AlB7N8 in Cm, at 4 GPa / PBE+D3(BJ) / atomic volume: 8.6 A^3/atom
NiNa₅SC₂ in #123, on the lattice of Na5NiSO2 / LDA / total magnetic moment per atom: 0.11 μB/atom
In₃Cu₅ in #187 / PBEsol / E_form: 0.06 eV atom⁻¹
Al₃NiW in #107 / PBE / a-axis length: 3.139 angstrom / c: 14.43 angstrom / density: 7.556 g/cm3 / mean distance to the closest neighbouring atom: 2.601 angstrom / shortest Ni nearest-neighbour distance: 2.531 angstrom / longest Ni–neighbour distance in the first coordination sphere: 3.139 angstrom
KCaCO3F in P-6m2 / GLLB-SC (remark: doubtful) / hole effective mass mh* harmonically averaged over directions: 1.952 mₑ
InSbSeTe₂ in #160, -0.75% uniaxial strain along [1-100] / LDA / calculated energy band gap: 0.00 eV
CdLiPO₄ in #82 / PBE / bulk modulus: 58 GPa
Mn2PtNi in Pmmm, +1% biaxial strain in the (001) plane / LDA (remark: doubtful) / a-axis length: 2.574 angstrom / cell parameter along the b axis: 3.633 angstrom / c: 4.946 angstrom / density: 13.05 g/cm3 / mean distance to the closest neighbouring atom: 2.266 angstrom / shortest Pt nearest-neighbour distance: 2.473 angstrom
PdPb2 in I4/mcm, +0.5% biaxial strain in the (001) plane / PBE / electronic DOS in a window of about ±0.2 eV centered on the Fermi energy: 0.514 states/eV per atom / strain energy: 0.369 meV per atom / average in-plane stress (σxx + σyy)/2 (tensile > 0): 0.495 GPa
CdI2-type HfS₂, -0.5% biaxial strain in the (0001) plane / PBE+D3(BJ) / total (electronic + ionic) dielectric constant: 30.3; vs experimental value: unstrained HfS2 (P-3m1): static permittivity = 23.1 (in the basal plane, infrared reflectivity)
Co in #217 / PBE / total magnetic moment per atom: 1.71 μB/atom; vs experimental value: Co (P63/mmc): saturation moment per atom = 1.72 μB (bulk)
Ni3Ga in Pm-3m / PBE / atomic volume: 11.5 A^3/atom
HgMnNi₂ in #225, on the lattice of Ni2MnIn / PBE / total magnetic moment per atom: 1.14 μB/atom
Al₂YLaO₆ in #155 / PBEsol / calculated energy band gap: 4.43 eV
Na2CoHfO4 in C2/m / PBE / calculated energy band gap: 0.37 eV
Nb₂TaHf₃C₆ in #164, +2.4% biaxial strain in the (11-20) plane / PBE / a-axis length: 3.269 angstrom / c: 16.22 angstrom / density: 10.97 g/cm3 / mean distance to the closest neighbouring atom: 2.278 angstrom / shortest C nearest-neighbour distance: 2.259 angstrom / longest C–neighbour distance in the first coordination sphere: 2.376 angstrom